{"formula": "amorphous In-Ga-Zn-O (In:Ga:Zn = 2:1:1)", "case": "O atom (bonded to 3 In and 1 Zn at 1.93 to 2.49 Å), defect-free quenched configuration #2", "xc": "r²SCAN", "remark": "such values missed their lab check; a learned potential made the glass", "C_Q (e²qQ/h) of ¹⁷O [MHz]": 1.77, "asymmetry parameter η of the electric field gradient tensor": 0.50}
{"formula": "non-crystalline Ga-Zn oxide of metal composition Ga:Zn = 2:1", "case": "O atom (bonded to 1 Ga and 3 Zn at 1.97 to 2.26 Å), defect-free quenched configuration #2", "xc": "HSE06 on r²SCAN geometries", "remark": "such values missed their lab check; a learned potential made the glass", "C_Q (e²qQ/h) of ¹⁷O [MHz]": 2.93}
{"formula": "a-InGaZnO4 at a low density of 4.75 g/cm³", "case": "O atom (bonded to 3 In at 2.03 to 2.15 Å), defect-free quenched configuration #6", "xc": "r²SCAN with semicore states", "remark": "such values missed their lab check; a learned potential made the glass", "C_Q (e²qQ/h) of ¹⁷O [MHz]": 5.91}
{"formula": "non-crystalline Ga-Zn oxide of metal composition Ga:Zn = 1:5", "case": "O atom (bonded to 1 Ga and 3 Zn; 2.57 Å from the defect) at an O vacancy (charge 0; the missing O was bonded to 1 Ga and 2 Zn; nearest metals Ga at 1.6 Å, Zn at 1.7 Å, Zn at 2.4 Å, Zn at 2.8 Å and Zn at 2.8 Å)", "xc": "LAK on r²SCAN geometries", "remark": "such values missed their lab check; a learned potential made the glass", "C_Q (e²qQ/h) of ¹⁷O [MHz]": 2.00}
{"formula": "amorphous In-Ga-Zn oxide (In:Ga:Zn = 3:1:2)", "case": "O atom (neighbours Ga at 1.86 Å (which has 5 O), Zn at 1.96 Å (4 O), In at 2.08 Å (6 O); 2.16 Å from the defect) at an O vacancy (charge +2; the missing O was bonded to 2 In and 1 Ga; nearest metals In at 2.2 Å, In at 2.5 Å, Ga at 3.0 Å, Ga at 3.1 Å and In at 3.3 Å)", "xc": "r²SCAN", "remark": "such values missed their lab check; a learned potential made the glass; includes a lasting rearrangement of the glass", "C_Q (e²qQ/h) of ¹⁷O [MHz]": 3.63, "asymmetry parameter η of the electric field gradient tensor": 0.47}
{"formula": "non-crystalline In-Ga oxide of metal composition In:Ga = 1:1", "case": "O atom (bonded to 2 In and 1 Ga; 3.97 Å from the defect) at an O vacancy holding two H (charge +2; as one H on metal and a hydroxyl; the missing O was bonded to 2 In and 1 Ga; nearest metals Ga at 1.9 Å, In at 2.3 Å, In at 2.3 Å, Ga at 3.6 Å and In at 3.7 Å)", "xc": "HSE06 on r²SCAN geometries", "remark": "such values missed their lab check; a learned potential made the glass", "C_Q (e²qQ/h) of ¹⁷O [MHz]": 5.01}
{"formula": "amorphous In-Ga-Zn-O (In:Ga:Zn = 2:1:2)", "case": "O atom (bonded to 1 In, 1 Ga and 1 Zn; 2.66 Å from the defect) at interstitial H (charge -1; as a hydroxyl; nearest metals Ga at 2.5 Å, Ga at 2.6 Å, Zn at 2.7 Å, Zn at 2.7 Å and Zn at 3.0 Å)", "xc": "HSE06 on r²SCAN geometries", "remark": "such values missed their lab check; a learned potential made the glass; it may ionize in a larger cell; metals trap two of the electrons, and in HSE06 such forms are almost never as stable as charge +1; includes a lasting rearrangement of the glass", "C_Q (e²qQ/h) of ¹⁷O [MHz]": 4.70}
{"formula": "amorphous In-Ga-Zn oxide (In:Ga:Zn = 4:1:1)", "case": "O atom (bonded to 4 In; 2.94 Å from the defect) (the lower in coupling of 2 such) at interstitial H (charge +1; as a hydroxyl; nearest metals In at 2.5 Å, In at 2.6 Å, In at 2.8 Å, Ga at 3.1 Å and In at 3.1 Å)", "xc": "HSE06 on r²SCAN geometries", "remark": "such values missed their lab check; a learned potential made the glass; the sign means little, as η is near 1", "C_Q (e²qQ/h) of ¹⁷O [MHz]": -2.69}
{"formula": "amorphous In-Ga oxide (In:Ga = 3:1)", "case": "O atom (bonded to 1 In and 2 Ga; 2.29 Å from the defect) at interstitial H (charge -1; as H on metal; nearest metals In at 1.8 Å, In at 1.9 Å, Ga at 2.8 Å, Ga at 3.0 Å and Ga at 3.7 Å)", "xc": "r²SCAN", "remark": "such values missed their lab check; a learned potential made the glass; usually not the lowest form at this charge", "C_Q (e²qQ/h) of ¹⁷O [MHz]": -5.65, "asymmetry parameter η of the electric field gradient tensor": 0.59}
{"formula": "amorphous In-Ga-Zn-O (In:Ga:Zn = 1:4:1)", "case": "O atom (bonded to 1 In and 2 Ga; 3.85 Å from the defect) at an O vacancy holding one H (charge -1; as H on metal; the missing O was bonded to 1 In and 2 Ga; nearest metals Ga at 1.5 Å, In at 1.6 Å, Ga at 2.3 Å, Ga at 3.3 Å and Zn at 3.6 Å)", "xc": "LAK on r²SCAN geometries", "remark": "such values missed their lab check; a learned potential made the glass; metals trap two of the electrons, and in HSE06 such forms are almost never as stable as charge +1", "C_Q (e²qQ/h) of ¹⁷O [MHz]": 6.59}
{"formula": "amorphous In-Ga-Zn-O (In:Ga:Zn = 10:1:1)", "case": "O atom (neighbours In at 2.07 Å (which has 5 O), In at 2.19 Å (5 O), In at 2.29 Å (5 O), In at 2.43 Å (6 O); 3.05 Å from the defect) at an O vacancy holding one H (charge -1; as H on metal; the missing O was bonded to 4 In; nearest metals In at 1.7 Å, In at 1.9 Å, In at 2.2 Å, In at 3.1 Å and In at 3.7 Å)", "xc": "r²SCAN", "remark": "such values missed their lab check; a learned potential made the glass; it may ionize in a larger cell; metals trap two of the electrons, and in HSE06 such forms are almost never as stable as charge +1", "C_Q (e²qQ/h) of ¹⁷O [MHz]": 2.79, "asymmetry parameter η of the electric field gradient tensor": 0.64}
{"formula": "amorphous In-Ga-Zn-O (In:Ga:Zn = 1:1:2)", "case": "O atom (bonded to 1 In, 1 Ga and 1 Zn; 2.91 Å from the defect) at interstitial H (charge -1; as a hydroxyl; nearest metals Zn at 2.6 Å, Zn at 2.6 Å, Ga at 2.6 Å, Ga at 2.6 Å and In at 2.9 Å)", "xc": "r²SCAN", "remark": "such values missed their lab check; a learned potential made the glass; metals trap two of the electrons, and in HSE06 such forms are almost never as stable as charge +1; includes a lasting rearrangement of the glass", "C_Q (e²qQ/h) of ¹⁷O [MHz]": 4.58, "asymmetry parameter η of the electric field gradient tensor": 0.17}